Simulation summary

r2SCAN+rVV10 predicts that one Kr atom in densified non-crystalline SiO₂ (one amorphous cell, at its Si8O8 ring bottleneck, nearest atom 1.84 Å from the center in the gas-free matrix, minimum penetrant–matrix distance Kr–O 2.57 Å) (remark: the glass is a bond-switching model) has a distance covered in the barrier-crossing hop of 3.1 Å, a max net atomic shift over the hop (glass atoms only) of 0.6 Å, an ETS − E(shallower site) for that single hop at coarser settings of 0.40 eV and a hopping barrier for that one jump from its deeper minimum, using coarser settings of 1.53 eV.